First-principles data

GeTe (R3m), polar rhombohedral structure, in uniaxial strain normal to (11-20), lateral lattice held
functional: r2SCAN
remark: past the first instability in r2SCAN
normal stress σ along the in-plane [1-100] direction at the highest point of the stress-strain curve (σ > 0 in tension): 3.20 GPa
in-plane normal stress component orthogonal to [1-100] at the stress maximum (positive if tensile): 0.95 GPa
shortest Ge–Te bond length at peak stress among bonds present in the unstrained crystal: 2.77 Å
max. Ge-Te interatomic distance at max. stress (zero-strain neighbor list): 3.84 Å

gas-phase silylation Ti(CH3)2Cp2 + Si2H6 → Ti(SiH3)(CH3)Cp2 + SiH3CH3
functional: r2SCAN-D4//ωB97X-D3(BJ)
remark: not checked against measurements
ΔH_r(T = 298 K): -49.2 kJ mol⁻¹

V2AlC (P63/mmc), Bi migration by the vacancy mechanism, on Al's site, paired with a vacancy of Al
functional: optB86b-vdW on r2SCAN geometries
remark: the same calculation in r2SCAN missed its lab check; may not be converged with the cell's size; diffusion in real samples may be far faster
activation energy of diffusion with equilibrium vacancies, referenced to bulk Al: 3.09 eV

OH adsorbed on Mo(321) already carrying 7.2 Cl adatoms per square nanometre, slab area 1.11 × 10⁻¹⁴ cm² per cell
functional: rev-vdW-DF2
net Bader charge of the adsorbate: -0.55 e
work function shift upon adsorption: -0.13 eV
maximum harmonic vibrational wavenumber of the adsorbate: 3603 cm^-1

ordered Hf0.5Zr0.5O2 (No. 7), complex of an O vacancy and a Sr substitutional on Hf, polar orthorhombic phase, Hf and Zr in alternate (001) planes, charge +1, spin 1/2, on the O site with 2 Hf and 1 Zr at a mean 2.11 Å, about C1 symmetry, nucleus: Zr with 7 O at 2.06 to 2.29 Å, 2.09 Å from the atom with the most spin
functional: HSE06
remark: this charge is never the stable one; the isotropic part is numerically unsure by about 3 MHz; the isotropic part lacks core polarization
isotropic component of the ⁹¹Zr hyperfine tensor: 13.0 MHz

SiO2/Si(110), Si atom (bonded to 3 Si at 2.35 to 2.42 Å; 2.1 Å from the defect's centre; 8.8 Å into the Si from the interface) at a Si vacancy (charge -2; 8.6 Å into the Si from the interface) in a stack
functional: PBEsol ΔSCF on HSE06 geometries
remark: atoms' shifts narrowly missed their lab check; one small model of the interface; the frozen core made Si's shifts 12% too large in test molecules
Si 2p BE shift vs. the same atom without the defect: -0.83 eV
ΔE_B^initial(Si 2p) vs. the same atom without the defect: -0.64 eV
final-state term of ΔE_B(Si 2p) relative to the same atom in the defect-free model: -0.19 eV

(101) surface of α-cristobalite SiO2 with 4.9 Q³ silanols/nm², band of the bend of OH bonded to Hf and Si (one mode per cell) at the reacting site after the step O-HfCl(OH)2* + H2O → O-Hf(OH)3* + HCl (earlier: HfCl4 binds at O-H and loses Cl as HCl, then H2O replaces the grafted group's Cl with OH, releasing HCl (twice)), computational cell 1.6 nm² in area
functional: rev-vdW-DF2
remark: such values missed their lab check in r2SCAN+rVV10; the product may have lower forms
harmonic frequency: 976 cm^-1

amorphous In-Ga-Zn oxide (In:Ga:Zn = 1:3:2), Ga atom (bonded to 4 O; 2.88 Å from the defect) at interstitial H (charge +1; as a hydroxyl; nearest metals Ga at 2.4 Å, In at 2.5 Å, In at 2.5 Å, Zn at 2.7 Å and Ga at 2.9 Å)
functional: LAK on r2SCAN geometries
remark: such values missed their lab check; a learned potential made the glass
⁷¹Ga QCC (C_Q): -9.5 MHz

single interstitial Ni atom in a-SnO2, +3 charge state, Fermi level at the middle of the gap, averaged over supercells using the most stable site in each
functional: HSE06 on r2SCAN geometries
remark: not checked against measurements; a learned potential made the glass
E_sol (ref. free Ni atom): -7.68 eV

Rh (No. 225), Ti_Rh + H_i defect complex, supercell size: 108 sites
functional: RPBE on rescaled r2SCAN geometries
remark: not checked against measurements
binding energy (most stable structure identified, positive for attraction and negative for repulsion): 0.042 eV

the reaction SiH2I2* → SiHI2* + H* on Si-terminated IrSi(011) (axes b < a < c) precovered with 19.1 Ir per nm², 1.57 nm² cell
functional: RPBE//rev-vdW-DF2
remark: the saddle has no imaginary mode on a rigid slab; the surface itself rearranges; the clean surface's value is doubtful
ΔE_a,app (covered − clean), with gas-phase reference states: -0.45 eV

single O vacancy in the near-interface region of an amorphous SiO2/(-201)-oriented β-Ga2O3 structure, β-Ga2O3 side of interface 1, 3.7 Å deep, site bound to 3 Ga atoms
functional: r2SCAN
remark: one site in one model; shallow levels aren't counted; a nearby site is lower; a lower state of another sort isn't counted
preferred charge state for Fermi level at VBM (β-Ga2O3): 2 e
stable charge with the Fermi level at the CBM of β-Ga2O3: 0.00 e

clean wurtzite ZnO(10-10) surface, reaction InMe3 → InMe2* + Me* (dissociative adsorption), slab model with a 1.34 nm² lateral cell
functional: transition-state theory on RPBE//r2SCAN+rVV10
remark: r2SCAN+rVV10 missed its lab check on barriers; a lower path may exist
log k (base 10, s⁻¹) referenced to the adsorbed state, T = 100 °C: 1.0
log k (base 10, s⁻¹) referenced to the adsorbed state, T = 200 °C: 3.3
log k (base 10, s⁻¹) referenced to the adsorbed state, T = 300 °C: 4.9
log k (base 10, s⁻¹) referenced to the adsorbed state, T = 400 °C: 5.9

tantalum nitride (Ta4N5) (No. 87), Mn substitutional on N, most stable of the symmetry-inequivalent sites
functional: optB86b-vdW on r2SCAN geometries
remark: not checked against measurements
Mn impurity formation energy, referenced to bulk Mn and N2: 3.19 eV

rock salt MgO, Hg substitutional on Mg, overall spin moment 1 μB when the defect charge is +1, 0 μB when it is 0
functional: r2SCAN
remark: such energies were too low in their lab check
vertical emission energy for radiative electron capture at charge state +1: 4.22 eV
vertical optical ionization energy, hole to the valence band, initial charge state +1: 1.48 eV

titanium silicide (TiSi) (No. 62), P on Si's site near Si on Ti's site
functional: LAK + defect scattering theory
remark: not checked against measurements; only the initial slope, as a whole at.% may add far less
average residual resistivity per at.% over crystal directions, dilute limit: 73.7 μΩ cm per at.%